Simulation summary

When B1 Co2 Hf1 Ru1 (P4/mmm, no. 123) is calculated with r2SCAN meta-GGA, the theoretical band gap is 0.0 eV.
We ran HSE06 hybrid DFT on Br12 La7 Rh1 (R$\bar{3}$, no. 148) and found that its theoretical band gap is 0.0 eV.
We ran HSE06 hybrid DFT on AgRuF6 (R-3) and found that its theoretical band gap is 2.0 eV.
We ran HSE06 hybrid DFT on O7 Ti6 (P$\bar{1}$, no. 2) and found that its theoretical band gap is 0.0 eV.
We ran HSE06 hybrid DFT on Ba2 Ge2 Si1 (C2/m, no. 12) and found that its theoretical band gap is 0.0 eV.
We ran HSE06 hybrid DFT on Ce2 N6 Ta1 W1 (P2$_1$/c, no. 14) and found that its theoretical band gap is 0.0 eV.
We ran HSE06 hybrid DFT on Au1 Hg1 Na1 Se2 (Pccm, no. 49) and found that its theoretical band gap is 2.0 eV.
When Al3 Ga2 Sc1 (C2/c, no. 15) is calculated with r2SCAN meta-GGA, the theoretical band gap is 0.0 eV.
We ran HSE06 hybrid DFT on K6AgSn2 (R-3m) and found that its theoretical band gap is 0.0 eV.
We ran HSE06 hybrid DFT on C$_8$H$_{20}$Cu$_3$N$_2$O$_{14}$P$_4$ (P$\bar{1}$, no. 2) and found that its theoretical band gap is 4.0 eV.
We ran HSE06 hybrid DFT on Cr4 In1 Mn1 S8 (F$\bar{4}$3m, no. 216) and found that its theoretical band gap is 0.0 eV.
We ran HSE06 hybrid DFT on ordered K$_{0.5}$Na$_{0.5}$CeS$_2$ (Imma, no. 74) and found that its theoretical band gap is 2.5 eV.
We ran HSE06 hybrid DFT on O7 Ru2 Tl2 (Fd$\bar{3}$m, no. 227) and found that its theoretical band gap is 1.1 eV.
We ran GW (G₀W₀@r²SCAN) on C2 Ca1 O4 (Pmna, no. 53) and found that its theoretical band gap is 7.3 eV.
When F1 Mo1 O1 (C2/m, no. 12) is calculated with HSE06 hybrid DFT, the theoretical band gap is 2.8 eV.
When Au2 C1 Ti2 (R$\bar{3}$m, no. 166) is calculated with r2SCAN meta-GGA, the theoretical band gap is 0.0 eV.
When NbMnFeGe (F-43m) is calculated with r2SCAN meta-GGA, the theoretical band gap is 0.0 eV.
When Ca$_2$CmO$_4$ (Pbam, no. 55) is calculated with HSE06 hybrid DFT, the theoretical band gap is 1.8 eV.
We ran HSE06 hybrid DFT on I7 Te1 Y3 (P3m1, no. 156) and found that its theoretical band gap is 3.0 eV.
We ran HSE06 hybrid DFT on F6 K2 Re1 (P4$_2$/mnm, no. 136) and found that its theoretical band gap is 4.2 eV.
We ran r²SCAN+U on Br4 I1 Li1 U1 (C2/m, no. 12) and found that its theoretical band gap is 1.6 eV.
We ran HSE06 hybrid DFT on Ba2 La1 O6 Sb1 (R$\bar{3}$, no. 148) and found that its theoretical band gap is 5.9 eV.
When Sb16 Se3 (R$\bar{3}$m, no. 166) is calculated with HSE06 hybrid DFT, the theoretical band gap is 0.0 eV.
When Sr3Ag3Zn2 (Cmcm) is calculated with r2SCAN meta-GGA, the theoretical band gap is 0.0 eV.